DFT results

With r2SCAN + T-matrix and Boltzmann transport, we obtain for a cadmium-for-magnesium substitution in rock salt MgO (neutral, 1e20 defects/cm³) (remark: this method missed its lab check) a reduction of the lattice thermal conductivity at 300 K of 24 % and an added thermal resistivity at 300 K of 5.9 m K/kW. Calculations on substitutional zinc in diamond (C) (charge +1, 3 unpaired electrons, no free-carrier scattering, 1e20 defects/cm³) with PBEsol (partly with r2SCAN force constants) + T-matrix and Boltzmann transport (remark: the same calculation in r2SCAN missed its lab check on dopants that give free carriers; leaves out scattering by the defect's spin or reorientation; from a small supercell, whose images affect the defect strongly) yield a reduction of the lattice thermal conductivity at 300 K of 74 % and an added thermal resistivity at 300 K of 1.3 m K/kW. With r2SCAN + T-matrix and Boltzmann transport, we obtain for a zirconium-for-aluminum substitution in w-AlN (charge +1, no free-carrier scattering, 1e20 defects/cm³, averaged over directions) (remark: this method missed its lab check on dopants that give free carriers; the defect's scattering is probably a little low) a reduction of the lattice thermal conductivity at 300 K of 59 % and an added thermal resistivity at 300 K of 4.2 m K/kW. With PBEsol (partly with r2SCAN force constants) + T-matrix and Boltzmann transport, we obtain for a nitrogen-for-arsenic substitution in ZB GaAs (neutral, 1e20 defects/cm³) (remark: the same calculation in r2SCAN missed its lab check) a reduction of the lattice thermal conductivity at 300 K of 23 % and an added thermal resistivity at 300 K of 8.5 m K/kW. Calculations on interstitial Zn in alpha-Al2O3 (R-3c) (charge +2, no free-carrier scattering, 1e20 defects/cm³, averaged over directions) with r2SCAN + T-matrix and Boltzmann transport (remark: this method missed its lab check on dopants that give free carriers; the defect's scattering is probably a little low) yield a reduction of the lattice thermal conductivity at 300 K of 26 % and an added thermal resistivity at 300 K of 8.9 m K/kW. With PBEsol (partly with r2SCAN force constants) + T-matrix and Boltzmann transport, we obtain for interstitial Li in cubic BAs (F-43m) (charge +1, no free-carrier scattering, 1e20 defects/cm³) (remark: the same calculation in r2SCAN missed its lab check on dopants that give free carriers) a reduction of the lattice thermal conductivity at 300 K of 76 % and an added thermal resistivity at 300 K of 2.5 m K/kW. Calculations on Ca on C's site in 3C-SiC (F-43m) (charge +3, 1 unpaired electron, Ca relaxed off the site, no free-carrier scattering, 1e20 defects/cm³) with HSE06 (partly with r2SCAN force constants) + T-matrix and Boltzmann transport (remark: the same calculation in r2SCAN missed its lab check on dopants that give free carriers; the defect's scattering is probably a little low; leaves out scattering by the defect's spin or reorientation; may not be converged in the phonon mesh; from a small supercell, whose images affect the defect strongly) yield a reduction of the lattice thermal conductivity at 300 K of 70 % and an added thermal resistivity at 300 K of 4.3 m K/kW. With HSE06 (partly with r2SCAN force constants) + T-matrix and Boltzmann transport, we obtain for a hydrogen-for-phosphorus substitution in zinc blende InP (F-43m, #216) (charge +2, H relaxed off the site, no free-carrier scattering, 1e20 defects/cm³) (remark: the same calculation in r2SCAN missed its lab check on dopants that give free carriers; the defect's scattering is probably a little low) a reduction of the lattice thermal conductivity at 300 K of 77 % and an added thermal resistivity at 300 K of 47 m K/kW.